First-principles data

r²SCAN-D4//ωB97X-D3(BJ) gives the gas-phase dissociative ionization e⁻ + AlMe2(CH2Ph) → AlMe(CH2Ph)⁺ (rearranged) + CH3 + 2 e⁻ (remark: not checked against measurements) a reaction threshold energy from thermochemistry at 0 K of 9.06 eV.

B2GP-PLYP-D3(BJ)//ωB97X-D3(BJ) gives the gas-phase dissociative ionization e⁻ + pyrrolidine → C4H8N⁺ (SMILES [CH]1CCCN1) + H + 2 e⁻ (remark: this method's mean absolute error is over its lab check's limit) a reaction threshold energy from thermochemistry at 0 K of 8.95 eV.

PBE0-D3(BJ)//ωB97X-D3(BJ) predicts that the dissociative attachment process e + HfI4 → I⁻ + HfI3 in the gas phase (remark: not checked against measurements) has a reaction threshold energy from thermochemistry at 0 K of 0.76 eV.

r²SCAN-D4//ωB97X-D3(BJ) gives the O-loss channel forming La(OH)⁻ in DEA to gaseous LaO(OH) (remark: not checked against measurements) a reaction threshold energy from thermochemistry at 0 K of 6.79 eV.

B2GP-PLYP-D3(BJ)//ωB97X-D3(BJ) predicts that the gas-phase ion-pair formation e⁻ + MgH(NMe2) → Mg(NMe2)⁺ + H⁻ + e⁻ (remark: not checked against measurements; a ground state's spin is unsure) has a reaction threshold energy from thermochemistry at 0 K of 9.21 eV.

PBE0-D3(BJ)//ωB97X-D3(BJ) predicts that the gas-phase ion-pair formation e⁻ + Si(nPr)(OMe)2 → Si(OMe)2⁺ + nPr⁻ + e⁻ (remark: not checked against measurements) has a reaction threshold energy from thermochemistry at 0 K of 10.25 eV.

B2GP-PLYP-D3(BJ)//ωB97X-D3(BJ) predicts that the dissociative attachment process e + NI3 → I⁻ + NI2 in the gas phase (remark: not checked against measurements) has a reaction threshold energy from thermochemistry at 0 K of -1.84 eV.

CCSD(T)//ωB97X-D3(BJ) gives the dissociative attachment process e + InH3(AsH3) → H⁻ + InH2(AsH3) in the gas phase (remark: not checked against measurements) a reaction threshold energy from thermochemistry at 0 K of 2.37 eV.

r²SCAN-D4//ωB97X-D3(BJ) gives the gas-phase ion-pair formation e⁻ + MoPhCl5 → MoCl5⁻ + Ph⁺ + e⁻ (remark: not checked against measurements) a reaction threshold energy from thermochemistry at 0 K of 5.17 eV.

B2GP-PLYP-D3(BJ)//ωB97X-D3(BJ) gives the gas-phase electron-impact dissociative ionization e + CuCl(CO) → CuCl⁺ + CO + 2e (remark: not checked against measurements) a reaction threshold energy from thermochemistry at 0 K of 12.04 eV.

B2GP-PLYP-D3(BJ)//ωB97X-D3(BJ) gives the dissociative attachment process e + Ni(O)H → H⁻ + NiO in the gas phase (remark: not checked against measurements; a ground state's spin is unsure; spin-contaminated) a reaction threshold energy from thermochemistry at 0 K of 1.88 eV.

B2GP-PLYP-D3(BJ)//ωB97X-D3(BJ) predicts that the gas-phase dissociative ionization e⁻ + BMe2(NHtBu) → BMe(NHtBu) + CH3⁺ + 2 e⁻ (remark: not checked against measurements) has a reaction threshold energy from thermochemistry at 0 K of 13.98 eV.